DD-PBE0 on HSE06 geometries predicts that the B_Si–P_Si complex in sinoite (disilicon dinitride oxide) (charge +1, spin 1/2, about C1 symmetry, nucleus: N with 1 B at 1.66 Å and 2 Si at 1.81 to 1.82 Å, with the most spin) (remark: not fully relaxed) has a ¹⁴N Fermi contact hyperfine constant of 34.0 MHz, a dipolar hyperfine coupling T of ¹⁴N (A∥ = A_iso + 2T) of 39.9 MHz, a ¹⁴N NQCC of 4.16 MHz and a Voronoi spin population of the atom of 0.840 electrons. r2SCAN meta-GGA predicts that an O atom (neighbours Ga at 1.86 Å (which has 4 O), Ga at 1.90 Å (3 O), Ga at 1.92 Å (5 O); 3.07 Å from the defect) at an O vacancy holding one H (charge 0; as H on metal; the missing O was bonded to 3 Ga and 1 Zn; nearest metals Ga at 1.6 Å, Ga at 1.9 Å, Ga at 2.0 Å, Zn at 2.6 Å and Ga at 3.5 Å) in amorphous gallium-zinc oxide (5:1 Ga:Zn) (remark: not checked against measurements; a learned potential made the glass; this form is never the stable one in HSE06) has a one-third of the trace of the ¹⁷O hyperfine tensor of -61.3 MHz, a principal ¹⁷O HFCC (smallest in magnitude) of -46.3 MHz, an intermediate-magnitude principal value of the ¹⁷O hyperfine tensor of -46.8 MHz and a ¹⁷O hyperfine principal value (largest in magnitude) of -90.9 MHz.